Within HSE, Al2 La2 Y1 [Cmmm] (remark: doubtful: it includes the strain energy of another functional's geometry) is found to have an energy of formation of -0.31 eV/atom.
Within ωB97X, Al2 As2 Ga1 P1 [P3m1] is found to have a calculated band gap of 6.36 eV.
Within SevenNet-l3i5 (machine-learned potential), In1 O4 P1 [Cmmm] (+5.4% shear strain between [010] and [100]) is found to have a lowest optical phonon at the zone centre (negative if imaginary) of -112.0 cm⁻¹.
Within B3LYP, As1 Ga1 Na1 [C2/m] (-2% biaxial strain in the (001) plane) is found to have a lowest optical phonon at the zone centre (negative if imaginary) of 82.18 cm⁻¹.
Al1 In1 S3 [C2/m] was studied in LDA, where its calculated band gap equals 1.33 eV.
Within r²SCAN, Hg2 Se1 Te3 Zn2 [P3m1] is found to have a volume of 30.5 Å³/atom.
Within GGA-PBEsol, C1 Hf6 N1 O1 [P312] (-4.5% uniaxial strain along [1-100], other dimensions held) is found to have a calculated band gap of 0.00 eV.
HfZr3Ru4Sb4 [P-43m] was studied in r²SCAN, where its density equals 8.891 g/cm³, its mean distance to the nearest neighbour equals 2.727 Å, its lattice constant a equals 6.307 Å, its mean distance from Hf to its 4 nearest neighbours equals 2.719 Å and its mean distance from Zr to its 4 nearest neighbours equals 2.735 Å.